{"formula": "orthorhombic La4RuIr", "sg": "Cmmm", "case": "(100) face, film thickness 9.4 Å", "xc": "r2SCAN", "average nearest-neighbor distance [Å]": 2.699, "slab thickness d between the centres of the outermost atoms [Å]": 8.447, "shortest interatomic distance [Å]": 2.484}
{"formula": "La8PtAu2", "case": "(110) film, ≈10-Å-thick layer with the outermost La substituted by Lu, indices in the ordered crystal's lattice basis", "xc": "PBEsol", "average nearest-neighbor distance [Å]": 2.930, "thickness t measured between outermost atomic centres [Å]": 8.973, "first-neighbor distance from a substitutional site to the film's host atoms [Å]": 2.669}
{"formula": "V5GaGe2", "sg": "I4/mcm", "case": "(101) surface, 6.4 Å film", "xc": "r2SCAN", "average nearest-neighbor distance [Å]": 2.487, "slab thickness d between the centres of the outermost atoms [Å]": 5.045, "shortest interatomic distance [Å]": 2.416}
{"formula": "tetragonal Ca5Mg4Al", "sg": "P4/mmm", "case": "(110) face, film thickness 8.2 Å", "xc": "r2SCAN", "average nearest-neighbor distance [Å]": 3.317, "slab thickness d between the centres of the outermost atoms [Å]": 5.611, "shortest interatomic distance [Å]": 3.203}
{"formula": "MgY4Zn2Al", "sg": "R-3m", "case": "(10-10) surface, 7.3 Å film", "xc": "r2SCAN", "average nearest-neighbor distance [Å]": 3.011, "slab thickness d between the centres of the outermost atoms [Å]": 6.537, "shortest interatomic distance [Å]": 2.884}
{"formula": "monoclinic Y2NiF8", "sg": "C2/m", "case": "(110) face, film thickness 11.0 Å", "xc": "HSE06", "average nearest-neighbor distance [Å]": 2.044, "slab thickness d between the centres of the outermost atoms [Å]": 10.77, "shortest interatomic distance [Å]": 1.912}
{"formula": "Ti3MoIr2", "sg": "Cmmm", "case": "(100) surface, 10.9 Å film", "xc": "r2SCAN", "average nearest-neighbor distance [Å]": 2.637, "slab thickness d between the centres of the outermost atoms [Å]": 8.965, "shortest interatomic distance [Å]": 2.544}
{"formula": "rhombohedral ScHfP2", "sg": "R-3m", "case": "(10-10) face, film thickness 5.3 Å", "xc": "r2SCAN", "average nearest-neighbor distance [Å]": 2.518, "slab thickness d between the centres of the outermost atoms [Å]": 5.129, "shortest interatomic distance [Å]": 2.475}